{"formula": "surface reaction HCOOH_ads → HCOO_ads + H_ads on Ru(0001) with 5.9 × 10¹⁴ cm⁻² of preadsorbed Cl", "case": "1.02 nm² cell", "xc": "harmonic transition-state theory on optB88-vdW//rev-vdW-DF2", "remark": "the same calculation in rev-vdW-DF2 missed its lab check on clean surfaces' barriers; any barrier to entering the layer is left out", "log10 of the reaction probability per collision from the gas (300 °C, if the layer doesn't block it)": 0.0}
{"formula": "reaction Ir(CH2CHCHCH2)(Cp)* → Ir(CH2CHCHCH2)* + (Cp)* on Ir(111) precovered with 5.6 CO per nm²", "case": "1.61 nm² cell", "xc": "harmonic transition-state theory on RPBE//rev-vdW-DF2", "remark": "any barrier to entering the layer is left out; the saddle is mainly another motion than the bond's breaking; may be too fast, as any rise to the separated fragments isn't counted", "log10 of the reaction probability per collision from the gas (300 °C, if the layer doesn't block it)": -27.0}
{"formula": "the reaction Si3H8* → SiH3SiHSiH3* + H* on Ni-terminated δ-Ni2Si(100) (axes b < a < c) precovered with 5.7 CO per nm²", "case": "1.05 nm² cell", "xc": "harmonic transition-state theory on RPBE//rev-vdW-DF2", "log10 of the reaction probability per collision from the gas (300 °C, if the layer doesn't block it)": -9.5}
{"formula": "the reaction Rh(acac)3* → Rh(acac)2* + acac* on Rh(211) precovered with 11.2 B per nm²", "case": "1.78 nm² cell, acac: acetylacetonate", "xc": "harmonic transition-state theory on optB88-vdW//rev-vdW-DF2", "remark": "the same calculation in rev-vdW-DF2 missed its lab check on clean surfaces' barriers; DFT didn't follow the whole path; may be too fast, as any rise to the separated fragments isn't counted", "log10 of the reaction probability per collision from the gas (300 °C)": 0.0}
{"formula": "the reaction CH3CH2OH* → CH3CHOH* + H* on Mo(110) precovered with 2.9 (CH3)3CN per nm²", "case": "1.75 nm² cell", "xc": "harmonic transition-state theory on rev-vdW-DF2", "remark": "this method missed its lab check on clean surfaces' barriers; any barrier to entering the layer is left out", "log10 of the reaction probability per collision from the gas (300 °C, if the layer doesn't block it)": -4.8}
{"formula": "the reaction TaF5* → TaF4* + F* on Si-terminated TaSi2(10-12) precovered with 15.7 F per nm²", "case": "1.53 nm² cell", "xc": "harmonic transition-state theory on r²SCAN+rVV10//rev-vdW-DF2", "remark": "the same calculation in rev-vdW-DF2 missed its lab check on clean surfaces' barriers; the layer has a lower arrangement that the search missed; the surface itself rearranges; counts from the reactant's rearranged layer; the search may have missed a lower arrangement of the layer; may include a further rebuilding of the surface; any barrier to entering the layer is left out; may be too fast, as any rise to the separated fragments isn't counted", "log10 of the reaction probability per collision from the gas (300 °C, if the layer doesn't block it)": -1.7}
{"formula": "the reaction Ti(CH3)Cl3* → Ti(CH3)Cl2* + Cl* on Si-terminated C54-TiSi2(111) precovered with 5.9 I per nm²", "case": "1.36 nm² cell", "xc": "harmonic transition-state theory on r²SCAN+rVV10//rev-vdW-DF2", "remark": "the same calculation in rev-vdW-DF2 missed its lab check on clean surfaces' barriers; the layer has a lower arrangement that the search missed; any barrier to entering the layer is left out; may be too fast, as any rise to the separated fragments isn't counted", "log10 of the reaction probability per collision from the gas (300 °C, if the layer doesn't block it)": -4.4}
{"formula": "reaction SiH₂I₂* → SiHI₂* + H* on Ru/Si-terminated CsCl-type RuSi(110) precovered with 7.2 Cl per nm²", "case": "0.97 nm² cell", "xc": "harmonic transition-state theory on RPBE//rev-vdW-DF2", "remark": "the surface itself rearranges; the layer rearranges into a higher form than its reference, and a lower one may exist; any barrier to entering the layer is left out", "log10 of the reaction probability per collision from the gas (300 °C, if the layer doesn't block it)": -22.8}
{"formula": "the reaction Ru(acac)2(CO)2* → Ru(acac)(CO)2* + acac* on Al-terminated RuAl(100) precovered with 2.5 CH3 per nm²", "case": "1.61 nm² cell, acac: acetylacetonate", "xc": "harmonic transition-state theory on rev-vdW-DF2", "remark": "this method missed its lab check on clean surfaces' barriers; any barrier to entering the layer is left out; may be too fast, as any rise to the separated fragments isn't counted", "log10 of the reaction probability per collision from the gas (300 °C, if the layer doesn't block it)": 0.0}